Computed values

crystal & system & method & remark & final-state contribution to the Hf 4f core-level shift relative to the average line inside defect-free monoclinic HfO2 [eV] \\
\hline
monoclinic HfO2(001) slab supported on non-crystalline SiO2 & Hf atom (bonded to 6 O at 2.04 to 2.17 Å; 2.2 Å from the defect's centre; 6.2 Å into the monoclinic HfO2 from the other interface) at an O vacancy (charge +1; spin moment 1 μB; 5.9 Å into the monoclinic HfO2 from the interface) in a stack & PBEsol ΔSCF on HSE06 geometries & atoms' shifts narrowly missed their lab check; one small model of the interface; includes a move of the unpaired electrons, which photoemission may not show; the frozen core made Hf's shifts 21% too large in test molecules & -0.27 \\